First-principles data

- Nb6Co16Ge7 (space group Fm-3m): GGA-PBE net magnetic moment 0.03 μB/atom
- In2Ga5As7 (space group R3m), -1% equibiaxial strain in (0001): GGA-PBE energy relative to the unstrained cell 2.156 meV/atom, mean in-plane stress, positive in tension -1.291 GPa
- Sr2Zn5Cd5 (space group P-6m2): GGA-PBE formation energy -0.18 eV/atom
- LiLa2ZnTl2 (space group P-6m2): GGA-PBE formation energy -0.32 eV/atom
- K5CuSb2 (space group R-3m): LDA mean electron effective mass 0.18 m_e
- Fe2CoNi (space group Pmmm), +1% equibiaxial strain in (001): LDA lattice constant a 2.438 Å, lattice constant b 3.469 Å, lattice constant c 4.811 Å, density 9.358 g/cm³, mean distance to the nearest neighbour 2.379 Å, shortest distance from Fe to its first shell of neighbours 2.353 Å
- VSnTe4 (space group P3m1): GGA-PBEsol net magnetic moment 0.26 μB/atom
- ordered In0.5Ga0.5P0.5As0.5 (space group R3m), keeping the InAlPAs lattice: LDA calculated band gap 0.29 eV
- trisodium antimonide (Na3Sb) (space group Pmm2), under uniaxial strain of +1.6% in the [010] direction: SevenNet-l3i5 (machine-learned potential) energy relative to the unstrained cell 0.728 meV/atom, uniaxial stress, positive in tension 0.518 GPa
- rubidium tantalate (RbTaO3) (space group Amm2): r²SCAN lowest optical phonon at the zone centre (negative if imaginary) 40.87 cm⁻¹
- Sr2NbTiO6 (space group P4/mmm): GGA-PBEsol volume 12.4 Å³/atom
- TiMo7 (space group C2/m): EAM (force field) volume 15.8 Å³/atom
- LuAlTa2O8 (space group P2): SevenNet-l3i5 (machine-learned potential) shear modulus (Hill average) 66.40 GPa, Young's modulus (Hill average) 177.8 GPa, Poisson's ratio (Hill average) 0.339, longitudinal speed of sound in a polycrystal 5.732 km/s, transverse speed of sound in a polycrystal 2.830 km/s, elastic Debye temperature 418.5 K
- Hf3NbO8 (space group P4/mmm): GGA-PBE formation energy -3.09 eV/atom
- ZrSi3O8 (space group Fmm2): HSE06@PBE calculated band gap 6.53 eV
- HfZr2WF12 (space group R-3m): LDA density of states within about 0.4 eV of the Fermi level 0.512 states/eV per atom
- Fe2Co2Pd (space group R3m): r²SCAN (remark: doubtful: two programs disagree under PBEsol) formation energy 0.05 eV/atom
- GST-124 (GeSb2Te4), ultrathin sheet, biaxially strained in plane by +1%: r²SCAN calculated smallest direct gap 0.592 eV
- ordered Mg0.5Zn0.5SiN2 (space group Pc), under an applied pressure of 10 GPa: GGA-PBEsol mean electron effective mass 0.37 m_e
- TaW2MoP4 (space group Amm2): GGA-PBEsol formation energy -0.69 eV/atom
- MgFeCo4O8 (space group I-4m2): PBE+U calculated gap between filled and empty bands at the mesh's k-points, which can be wider than the band gap (0 if under 0.1 eV) 1.75 eV
- TiW2MoS8 (space group P3m1), uniaxial strain ∥ [11-20]: +3%, transverse dimensions constant: PBE+D3(BJ) calculated band gap 0.00 eV
- C15 RbBi2: PBE+D3 (remark: doubtful) density of states within about 0.2 eV of the Fermi level 0.670 states/eV per atom
- BiCuSeO (space group P4/nmm), under an applied pressure of 8 GPa: GGA-PBE (remark: without LO-TO splitting) highest zone-center phonon frequency 435 cm-1
- Na2S (space group P63/mmc): r²SCAN (remark: doubtful: it includes the strain energy of another functional's geometry) energy relative to the Fm-3m structure 94.18 meV/atom
- Mg3Pb3S5Se (space group P3m1): HSE06@PBE calculated smallest direct gap 1.562 eV
- Hf2N2O (space group Cmc21): GGA-PBEsol lattice constant a 10.86 Å
- Ti8Co7Al15 (space group Imm2): GGA-PBE net magnetic moment 0.00 μB/atom
- ordered CdS0.75Se0.25 (space group C2/m), -1.5% equibiaxial strain in (001): r²SCAN energy relative to the unstrained cell 4.661 meV/atom, mean in-plane stress, positive in tension -2.204 GPa
- ordered SnS0.5Se0.5 (space group R-3m): GGA-PBEsol elastic constant C44 52.72 GPa, Poisson's ratio (Hill average) 0.265, longitudinal speed of sound in a polycrystal 4.278 km/s, transverse speed of sound in a polycrystal 2.420 km/s, elastic Debye temperature 271.9 K
- Ni2PCl (space group P-4m2), +1% equibiaxial strain in (001): MACE-MPA-0 (machine-learned potential) lowest optical phonon at the zone centre (negative if imaginary) 95.39 cm⁻¹
- Ti2VS2Se4 (space group P3m1), under uniaxial strain of -0.75% in the [1-100] direction: PBE+D3(BJ) net magnetic moment 0.11 μB/atom